the reaction Si3H8* + Cl* → SiH3SiH2SiH2* + HCl* on Si-terminated NiSi2(111) precovered with 8.7 Cl per nm², 1.15 nm² cell
functional: harmonic transition-state theory on optB88-vdW//rev-vdW-DF2
remark: the same calculation in rev-vdW-DF2 missed its lab check on clean surfaces' barriers; the surface itself rearranges; the layer rearranges into a higher form than its reference, and a lower one may exist; the barrier may be too high, as the path starts above the reactants' lowest state; only an estimate, as no saddle converged
lg(k$_f$/s⁻¹) at 200 °C, site-normalised, unit coverages: -15.2
lg(k$_f$/s⁻¹) at 300 °C, site-normalised, unit coverages: -10.5
lg(k$_f$/s⁻¹) at 400 °C, site-normalised, unit coverages: -7.2
300 °C reverse rate constant per site at unit coverages, log10(k/s⁻¹): -4.9

bond-breaking step MoO$_2$Cl$_2$* → MoO$_2$Cl* + Cl* on chlorine-precovered molybdenum (321), 7.2 Cl nm⁻², 1.11 nm² cell
functional: harmonic transition-state theory on RPBE//rev-vdW-DF2
remark: the layer rearranges into a higher form than its reference, and a lower one may exist; the saddle is mainly another motion than the bond's breaking; may be too fast, as any rise to the separated fragments isn't counted
log10(k$_1$/s⁻¹), forward step, T = 200 °C: 8.5
log10(k$_1$/s⁻¹), forward step, T = 300 °C: 9.3
log10(k$_1$/s⁻¹), forward step, T = 400 °C: 9.8
log10 of the reactive sticking coefficient at 300 °C, neglecting site blocking by the layer: -6.9

SiCHCH$_2$(ads) → CH$_2$CH(ads) + Si(ads) on Al/Cu-terminated θ-CuAl$_2$(101)
functional: harmonic transition-state theory on r²SCAN+rVV10//rev-vdW-DF2
remark: the same calculation in rev-vdW-DF2 missed its lab check on barriers
log10(k$_1$/s⁻¹), forward step, T = 200 °C: 4.6
log10(k$_1$/s⁻¹), forward step, T = 300 °C: 6.1
log10(k$_1$/s⁻¹), forward step, T = 400 °C: 7.2
300 °C reverse rate constant per site at unit coverages, log10(k/s⁻¹): 4.0

reaction Ru(PhEt)(chd)* → Ru(chd)* + PhEt* on Ru(0001) precovered with 7.5 CO per nm², 1.59 nm² cell, PhEt: ethylbenzene, chd: 1,3-cyclohexadiene
functional: harmonic transition-state theory on RPBE//rev-vdW-DF2
remark: DFT didn't follow the whole path; the saddle is mainly another motion than the bond's breaking; may be too fast, as any rise to the separated fragments isn't counted; the reactant is unbound in this method, so this means little
log10(k$_1$/s⁻¹), forward step, T = 200 °C: -2.9
log10(k$_1$/s⁻¹), forward step, T = 300 °C: -0.2
log10(k$_1$/s⁻¹), forward step, T = 400 °C: 1.7

the reaction C2H6* → 2 CH3* on Al/Ru-terminated RuAl(110)
functional: harmonic transition-state theory on optB88-vdW//rev-vdW-DF2
remark: the same calculation in rev-vdW-DF2 missed its lab check on barriers; only an estimate, as no saddle converged
log10(k$_1$/s⁻¹), forward step, T = 200 °C: -11.5
log10(k$_1$/s⁻¹), forward step, T = 300 °C: -7.4
log10(k$_1$/s⁻¹), forward step, T = 400 °C: -4.5
300 °C reverse rate constant per site at unit coverages, log10(k/s⁻¹): -4.5
log₁₀ of the surface reaction probability per collision from the gas phase at 300 °C: -18.8

the reaction Al(C2H5)3* → Al(C2H5)2* + C2H5* on Al/Co-terminated CoAl(110)
functional: harmonic transition-state theory on optB88-vdW//rev-vdW-DF2
remark: the same calculation in rev-vdW-DF2 missed its lab check on barriers; no saddle, as the path falls straight to the products
log10(k$_1$/s⁻¹), forward step, T = 200 °C: 12.4
log10(k$_1$/s⁻¹), forward step, T = 300 °C: 12.4
log10(k$_1$/s⁻¹), forward step, T = 400 °C: 12.4
300 °C reverse rate constant per site at unit coverages, log10(k/s⁻¹): 8.7

elementary step CH$_2$CHCCCHCHC* + * → CHCHCCCHCHC* + H* on Ir(100)
functional: harmonic transition-state theory on rev-vdW-DF2
remark: this method missed its lab check on barriers
log10(k$_1$/s⁻¹), forward step, T = 200 °C: 10.8
log10(k$_1$/s⁻¹), forward step, T = 300 °C: 11.2
log10(k$_1$/s⁻¹), forward step, T = 400 °C: 11.5
300 °C reverse rate constant per site at unit coverages, log10(k/s⁻¹): 7.5

CH$_2$C(a) → CH$_2$(a) + C(a), NiAl(100), Al termination
functional: harmonic transition-state theory on optB88-vdW//rev-vdW-DF2
remark: the same calculation in rev-vdW-DF2 missed its lab check on barriers
log10(k$_1$/s⁻¹), forward step, T = 200 °C: -1.0
log10(k$_1$/s⁻¹), forward step, T = 300 °C: 1.5
log10(k$_1$/s⁻¹), forward step, T = 400 °C: 3.2
300 °C reverse rate constant per site at unit coverages, log10(k/s⁻¹): -6.9